DFT results

- 4H-SiC (space group P63mc), Mg on Si's site next to a vacancy of Si, on the quasi-cubic site of Si and the quasi-cubic site of Si, net spin 1 μB at charge -1 and 2 μB at charge -2, in a metastable form at charge -2: HSE06 + one-dimensional multiphonon theory (remark: the same atoms are lower as another defect; may be a broken-symmetry spin state; the spin is unsure; the pair isn't bound at some charges; from an extrapolated curve; other routes probably dominate; such values missed their lab check badly, and real capture can be far faster) hole capture cross section by direct multiphonon emission at room temperature for the defect in charge state -2 1.6e-18 cm², hole capture cross section by direct multiphonon emission at 150 K for the defect in charge state -2 1e-18 cm², hole capture cross section by direct multiphonon emission at 450 K for the defect in charge state -2 3.8e-18 cm², C_p (300 K, direct multiphonon capture, defect charge q = -2 before capture) 1.4e-11 cm³/s, E_a of the hole-capture cross-section σ_p(T) around 300 K (initial charge state q = -2) 0.04 eV
- β-Si3N4 (space group P63/m), O on N's site next to interstitial O, on the N site with 3 Si neighbours at a mean 1.73 Å, net spin 1 μB at charge 0 and 0 μB at charge -1: r²SCAN + one-dimensional multiphonon theory with HSE06 coupling (remark: from an extrapolated curve; near or past the s-wave limit, so it only shows fast capture; such values missed their lab check badly, and real capture can be far faster) hole capture cross section by direct multiphonon emission at room temperature for the defect in charge state -1 4.1e-14 cm²
- monoclinic ZrO2 (space group P21/c), Pd on Zr's site, net spin 2 μB at charge +2 and 1 μB at charge +1, in a metastable form at charge +2: HSE06 + one-dimensional multiphonon theory (remark: the same atoms are lower as another defect; the host also self-traps holes; such values missed their lab check badly, and real capture can be far faster) hole capture cross section by direct multiphonon emission at room temperature for the defect in charge state +1 3.3e-18 cm², hole capture cross section by direct multiphonon emission at 150 K for the defect in charge state +1 9.1e-20 cm², hole capture cross section by direct multiphonon emission at 450 K for the defect in charge state +1 2e-17 cm², C_p (300 K, direct multiphonon capture, defect charge q = +1 before capture) 2.1e-11 cm³/s, E_a of the hole-capture cross-section σ_p(T) around 300 K (initial charge state q = +1) 0.13 eV
- InGaZnO₄ (space group P2/m), Sn substituting for Ga adjacent to a Zn antisite on the Ga site, with its cations ordered, net spin 1 μB at charge +1 and 0 μB at charge 0: HSE06 + one-dimensional multiphonon theory (remark: from an extrapolated curve; such values missed their lab check badly, and real capture can be far faster) hole capture cross section by direct multiphonon emission at room temperature for the defect in charge state 0 2.1e-15 cm², hole capture cross section by direct multiphonon emission at 150 K for the defect in charge state 0 7.2e-16 cm², hole capture cross section by direct multiphonon emission at 450 K for the defect in charge state 0 3.6e-15 cm², C_p (300 K, direct multiphonon capture, defect charge q = 0 before capture) 1.7e-08 cm³/s, E_a of the hole-capture cross-section σ_p(T) around 300 K (initial charge state q = 0) 0.04 eV
- monoclinic HfO₂ (space group P2₁/c), Mg substituting for Hf adjacent to a missing O atom, on the O site with 3 Hf neighbours at a mean 2.08 Å, net spin 0 μB at charge 0 and 1 μB at charge -1, in a metastable form at charge 0: DD-r²SCAN + one-dimensional multiphonon theory with HSE06 coupling (remark: such values missed their lab check badly, and real capture can be far faster) electron capture cross section by direct multiphonon emission at room temperature for the defect in charge state 0 3.9e-16 cm²
- rutile TiO₂, Mo substituting for Ti, net spin 1 μB at charge +1 and 2 μB at charge 0: HISS + one-dimensional multiphonon theory with HSE06 coupling (remark: depends on the cell's size; from an extrapolated curve; other routes probably dominate; such values missed their lab check badly, and real capture can be far faster) electron capture cross section by direct multiphonon emission at room temperature for the defect in charge state +1 1.9e-17 cm²
- monoclinic Ga₂O₃, Be substituting for Ga, on the Ga site with 4 O neighbours at a mean 1.84 Å, net spin 1 μB at charge 0 and 0 μB at charge -1: HSE06 + one-dimensional multiphonon theory (remark: the carrier changes its orbital on the way; the host also self-traps holes; from an extrapolated curve; near or past the s-wave limit, so it only shows fast capture; such values missed their lab check badly, and real capture can be far faster) hole capture cross section by direct multiphonon emission at room temperature for the defect in charge state -1 2e-12 cm², hole capture cross section by direct multiphonon emission at 150 K for the defect in charge state -1 4.6e-12 cm², hole capture cross section by direct multiphonon emission at 450 K for the defect in charge state -1 1.2e-12 cm², C_p (300 K, direct multiphonon capture, defect charge q = -1 before capture) 1.2e-05 cm³/s, E_a of the hole-capture cross-section σ_p(T) around 300 K (initial charge state q = -1) -0.03 eV
- wurtzite GaN, Mn substituting for Ga adjacent to S substituting for N, net spin 4 μB at charge +1 and 5 μB at charge 0, in a metastable form at charge +1: DD-r²SCAN + one-dimensional multiphonon theory with HSE06 coupling (remark: the carrier changes its orbital on the way; other routes probably dominate; such values missed their lab check badly, and real capture can be far faster) electron capture cross section by direct multiphonon emission at room temperature for the defect in charge state +1 1.5e-21 cm²
- HfZrO4 (space group Pc), W on Hf's site next to interstitial H, net spin 2 μB at charge +1 and 1 μB at charge 0, in a metastable form at charge 0: HSE06 + one-dimensional multiphonon theory (remark: near or past the s-wave limit, so it only shows fast capture; such values missed their lab check badly, and real capture can be far faster) electron capture cross section by direct multiphonon emission at room temperature for the defect in charge state +1 1.3e-13 cm², electron capture cross section by direct multiphonon emission at 150 K for the defect in charge state +1 2.8e-13 cm², electron capture cross section by direct multiphonon emission at 450 K for the defect in charge state +1 7.5e-14 cm², direct multiphonon electron capture coefficient at room temperature for the defect in charge state +1 1.1e-06 cm³/s, E_σ for electron capture near 300 K, initial charge state q = +1 -0.03 eV